First-principles data

zincblende GaAs in F4̄3m, Ge substitutional on Ga (Ge_Ga); a hydrogen-like model (on r²SCAN's band mass) (remark: a hydrogen-like estimate); defect's donor level by HSE06, below the conduction-band bottom 0.01 eV; defect's deepest level by HSE06, from the nearer band edge 0.01 eV